DFT results

Mo(CO)₆ on fluorinated anatase TiO₂(101) (5.2 terminal and 5.2 bridging F per nm²), coverage 0.86 per nm², intact / r2SCAN+rVV10 (remark: the gap nearly closes, so it's sensitive to the cell and method) / smallest interatomic distance between non-bonded adsorbate O and surface Ti atoms: 3.67 Å